First-principles data

We ran r2SCAN meta-GGA on diffusion of the Ti self-interstitial along the (113) twin boundary in C54 TiSi2 (with a the shortest axis and c the longest) (remark: not checked against measurements; a path might leave an antisite behind; may depend on the cell's width) and found that its barrier height for diffusive migration along [1-10] is 1.81 eV, its in-plane diffusion barrier normal to [1-10] is 2.71 eV, its lowest-direction migration energy relative to bulk is 0.73 eV and its migration barrier in the easiest direction minus the bulk's, plus the segregation energy is -2.42 eV.

When diffusion of interstitial Ni in tungsten disilicide in I4/mmm is calculated with optB86b-vdW on r2SCAN geometries (remark: not checked against measurements; a lower path may be missing), the Em in the (001) plane is 3.77 eV and the upper limit on the migration energy for diffusion in all three dimensions is 3.89 eV.

We ran PBEsol on r2SCAN geometries on Mo migration by the vacancy mechanism in Nb in Im-3m (on Nb's site, paired with a vacancy of Nb) (remark: not checked against measurements) and found that its migration barrier in all three dimensions is 1.24 eV, its E_saddle,max (solute hops) − E_min (solute–vacancy pair) is 1.24 eV and its vacancy–solute binding energy, positive for attraction is 0.09 eV.

When Li migration by the interstitial mechanism in WN in Pm-3m is calculated with RPBE on r2SCAN geometries (remark: not checked against measurements), the migration barrier in all three dimensions is 6.83 eV and the formation energy of the highest transition state for Li migration, referenced to bulk Li is 5.28 eV.

When vacancy-assisted Co migration in zirconium nitride in Fm-3m (on N's site, paired with a vacancy of N) is calculated with HSE06 on r2SCAN geometries (remark: not checked against measurements; a hybrid on so coarse a k-mesh is unreliable in a metal; activation energies built on it missed their lab check), the migration barrier in all three dimensions is 2.85 eV.

When diffusion of the Si vacancy along the coincidence interface of tetragonal MoSi2(110) with N-terminated TiN(111) (matched at 4:9 surface cells, rotated by 0.1°, TiN strained by 0.9% and 0.6%) is calculated with RPBE (remark: the same calculation in r2SCAN missed its lab check; an idealized interface), the barrier height for diffusive migration along [-111] is 1.06 eV, the in-plane diffusion barrier normal to [-111] is 1.06 eV, the lowest-direction migration energy relative to bulk is 0.53 eV and the migration barrier in the easiest direction minus the bulk's, plus the segregation energy is -1.00 eV.

When diffusion of interstitial Cu in Ta2AlC in P63/mmc is calculated with HSE06 on r2SCAN geometries (remark: not checked against measurements; a hybrid on so coarse a k-mesh is unreliable in a metal), the Em in the (001) plane is 0.88 eV.

We ran RPBE on r2SCAN geometries on diffusion of interstitial Ru in dititanium nitride in P42/mnm (remark: not checked against measurements; a lower, disordered structure isn't counted) and found that its energy barrier for migration parallel to [001] is 0.16 eV, its migration barrier in all three dimensions is 1.90 eV and its formation energy of the highest transition state for Ru migration, referenced to bulk Ru is 4.48 eV.